Calculated properties

According to PBE, the (110) GaP substrate covered with 2 atomic planes of AlP followed by La has an electron injection barrier of 1.42 eV, a W$_{sep}$ of 2.07 J m-2 and a Schottky barrier pinning factor (S) of 0.11. At the LDA level, Pt on H on Ge(110) shows an electron injection barrier of 0.608 eV, a common logarithm of the midgap density of states (DOS) of 14.60 per eV and cm² and a W$_{sep}$ of 3.44 J m-2. According to r²SCAN, Ti on H-terminated 2-atomic-layer Si on GaP(110) has an electron injection barrier of 1.64 eV. According to PBE, the La-first Y$_{3}$Si$_{5}$-on-Si stack (plane 1 In occupancy 1/3, N$_{dop}$ = 2.5 × 10²⁰ cm⁻³) has an electron injection barrier of 0.386 eV, a W$_{sep}$ of 2.64 J m-2, a depth of E$_{F}$ in the slab's own bands of 0.00 eV and a log10 of the p-type specific contact resistance of -8.89 Ω cm². According to PBE, the NiSi$_{2}$–Si junction (A orientation, doping density 3 × 10²⁰ cm⁻³, P fraction 1/3 in plane 0) has an electron injection barrier of 0.0999 eV, a W$_{sep}$ of 2.08 J m-2, a depth of E$_{F}$ in the slab's own bands of 0.00 eV and a log10 of the p-type specific contact resistance of -8.57 Ω cm². According to LDA, the (110) GaP substrate covered with 3 atomic planes of AlP followed by Pt has an electron injection barrier of 1.71 eV, a common logarithm of the midgap density of states (DOS) of 13.24 per eV and cm² and a W$_{sep}$ of 2.20 J m-2. According to LDA, Ca on H-passivated 3-atomic-layer MgS on GaP(110) has an electron injection barrier of 1.15 eV, a common logarithm of the midgap density of states (DOS) of 12.10 per eV and cm² and a W$_{sep}$ of 1.49 J m-2. According to r²SCAN, Pd on P-terminated 3-atomic-layer Si on GaP(110) has an electron injection barrier of 1.93 eV.